Simulation summary

When gaseous TaCl4(hfac) (name: tetrachloro(hexafluoroacetylacetonato)tantalum) is calculated with ωB97X-D3(BJ), the net atomic charge of tantalum in the Hirshfeld scheme is 0.62 e, the Hirshfeld q_min(Cl) is -0.17 e, the highest Hirshfeld charge on any Cl atom is -0.10 e and the hfac ligand Hirshfeld charge is -0.08 e. We ran DFT-r2SCAN on an O atom (bonded to 3 In; 3.14 Å from the defect) at an O vacancy (charge +2; the missing O was bonded to 3 In and 1 Ga; nearest metals In at 2.4 Å, In at 2.5 Å, Ga at 2.7 Å, In at 2.7 Å and Ga at 3.2 Å) in amorphous In-Ga oxide (In:Ga = 1:1) (remark: such values missed their lab check; a learned potential made the glass; the structure isn't a minimum in HSE06) and found that its C_Q(¹⁷O) is 5.18 MHz and its EFG asymmetry parameter η is 0.88. When the metathesis reaction HfH₃F + SiH₄ → HfH₄ + SiH₃F in the gas phase is calculated with PBE0-D3(BJ)//ωB97X-D3(BJ) (remark: not checked against measurements), the ΔH of reaction at 298 K is 133.1 kJ/mol. When Te on O's site in bixbyite In2O3 in Ia-3 (in its lowest form at each charge) is calculated with DD-r2SCAN (remark: not checked against measurements), the lowest eigenvalue of the elastic dipole tensor in charge state 0 (positive for lattice expansion) is 23.9 eV, the P_2 (q = 0), elastic dipole tensor eigenvalue with P_1 ≤ P_2 ≤ P_3 (positive for expansion) is 27.4 eV and the elastic dipole tensor, max. principal value (q = 0, > 0 for expansion) is 38.5 eV. We ran HSE06 on r2SCAN geometries on an O atom (bonded to 2 In and 1 Zn; to 2 In and 2 Zn without the defect; 3.93 Å from the defect) at interstitial H (charge -1; as a hydroxyl; nearest metals Zn at 2.4 Å, Zn at 2.4 Å, Zn at 2.5 Å, Zn at 2.8 Å and In at 2.9 Å) in amorphous indium gallium zinc oxide with an atomic ratio of In:Ga:Zn = 1:1:2 (remark: such values missed their lab check; a learned potential made the glass; it may ionize in a larger cell; metals trap two of the electrons, and in HSE06 such forms are almost never as stable as charge +1; includes a lasting rearrangement of the glass) and found that its C_Q(¹⁷O) is 3.50 MHz. When the aqueous reaction Si(OH)₃-NHSiH₃ + HF₂⁻ (Si–N scission, SiN_x cluster model) (no additional explicit H2O molecules, 1 mol/L etchant, associative route) is calculated with ωB97M-V/C-PCM//B3LYP-D4 (remark: this method missed its lab check; the change with temperature is unreliable; with so few waters the barrier may be far off; ωB97M-V's Si-N barriers are far below those from measured etch rates), the log10 of the reaction rate per bond in 1/s from the Eyring equation at 80 °C with 1 M etchant is 5.1. When the gas-phase reaction CoCp(CO)2 + SiH(OSiH3)3 → CoH(CO)2 + Si(OSiH3)3(cyclo[CHCHCHCHCH]) (second reactant: a molecular model of a hydride; surface modeled: silica) is calculated with transition-state theory with Eckart tunneling on r2SCAN-D4//ωB97X-D3(BJ) (remark: not checked against measurements; needs a change of spin, so may be far slower; another path, which needs no crossing of spins, may set the rate), the triplet-channel log₁₀[k_∞(100 °C)/(cm³ molecule⁻¹ s⁻¹)] is -39.9, the triplet-channel log₁₀[k_∞(200 °C)/(cm³ molecule⁻¹ s⁻¹)] is -34.6, the triplet-channel log₁₀[k_∞(300 °C)/(cm³ molecule⁻¹ s⁻¹)] is -31.2 and the triplet-channel log₁₀[k_∞(400 °C)/(cm³ molecule⁻¹ s⁻¹)] is -28.8. We ran LAK on r2SCAN geometries on an O atom (bonded to 2 In and 1 Ga; 3.67 Å from the defect) at interstitial H (charge -1; as a hydroxyl; nearest metals Ga at 2.5 Å, Ga at 2.7 Å, In at 2.7 Å, In at 2.7 Å and Zn at 2.8 Å) in amorphous indium gallium zinc oxide with an atomic ratio of In:Ga:Zn = 1:4:1 (remark: such values missed their lab check; a learned potential made the glass; metals trap two of the electrons, and in HSE06 such forms are almost never as stable as charge +1; includes a lasting rearrangement of the glass) and found that its C_Q(¹⁷O) is 3.78 MHz.